Computed values

HSE06+SOC gives the junction between ZnCdSe (37.5% Zn) and MgS, coherently strained to (001)-oriented Zn0.625Cd0.375Se an electron barrier from the first layer into the second of 1.26 eV, a hole barrier from the first layer into the second of 1.47 eV, a calculated first layer's gap of 1.60 eV and a calculated second layer's gap of 4.33 eV.